DFT results

| Compound | Space group | Functional | Result | measured |
|---|---|---|---|---|
| monoclinic CaAg$_8$Zn$_2$ | No. 12 | r2SCAN | field gradient Vzz (Ca) 0.41 ×10²¹ V/m²; field gradient's asymmetry (Ca) 0.06; quadrupole coupling size (Ca) 0.405 MHz; highest NQR line (Ca) 0.087 MHz; field gradient Vzz (Zn) -1.67 ×10²¹ V/m²; field gradient's asymmetry (Zn) 0.33 | - |
| monoclinic NaBr·2H$_2$O | No. 14 | r2SCAN+rVV10 | shear modulus 6.5 GPa; Young's modulus 17.7 GPa; Poisson ratio 0.35; density 2.29 g/cm³; hydrostatic bulk modulus 19.9 GPa; universal anisotropy index 0.74 | density 2.18 g/cm³ (monoclinic) |
| orthorhombic YIr$_2$Al$_5$ | No. 71 | r2SCAN | plasma frequency 4.82 eV; rms Fermi velocity 6.03 ×10⁵ m/s; resistivity times mean free path 13.9 ×10⁻¹⁶ Ω m²; lowest plasma frequency 4.33 eV; highest plasma frequency 5.30 eV; resistivity times mean free path along best axis 11.4 ×10⁻¹⁶ Ω m² | - |
| tetragonal AgAu$_5$Si | No. 123 | r2SCAN | permittivity at 633 nm (ε1) -16; permittivity at 633 nm (ε2) 9.8 | - |